Calculations on substitutional Zn at the Ti site 4.6 Å below the Si/Ti-terminated C54-TiSi2(131) surface (lattice constants ordered a < b < c) with rev-vdW-DF2 (remark: this method missed its lab check on pure metals) yield an energy to replace one titanium atom with zinc using the elemental solids as reservoirs of 3.12 eV.
Calculations on a B-on-In substitution in monoclinic Al7InN8 (Cm) (chemically ordered alloy, μ − μ_element = -2.55 eV for B and 0 eV for In) with r²SCAN with HSE06 band edges + a polaron self-interaction correction (remark: not checked against measurements) yield a formation energy E_f of the defect with charge +1 for a Fermi level at the top of the valence band of 0.38 eV.
With harmonic transition-state theory on RPBE//rev-vdW-DF2, we obtain for the reaction Ni(Me-amd)2* → Ni(CH3NC(CH3)NCH2)(Me-amd)* + H* on Al/Ni-terminated NiAl(110) precovered with 7.3 CH3 per nm² (1.64 nm² cell, Me-amd: N,N'-dimethylacetamidinate) (remark: the surface itself rearranges; a bond is so stretched that an adsorbate may be little more than its pieces; the layer rearranges into a higher form than its reference, and a lower one may exist; the barrier may be far too high, as the path may not begin at the reactant's lowest pose; may be too fast, as any rise to the separated fragments isn't counted; the reactant is unbound in this method, so this means little) a log10(k_1/s⁻¹), forward step, T = 200 °C of -6.4, a log10(k_1/s⁻¹), forward step, T = 300 °C of -3.1 and a log10(k_1/s⁻¹), forward step, T = 400 °C of -0.8.
With optB88-vdW//rev-vdW-DF2, we obtain for the reaction Al(N(CH3)2)3* → Al(N(CH3)2)2* + N(CH3)2* on Al-terminated RuAl(100) precovered with 14.9 Al per nm² (slab cell with a surface area of 1.61 nm²) (remark: the same calculation in rev-vdW-DF2 missed its lab check on clean surfaces' barriers; the layer is metastable) a transition-state energy referenced to the vapour-phase reactant of -1.53 eV and a transition-state energy relative to that on the clean surface, both referenced to the gas phase of 0.74 eV.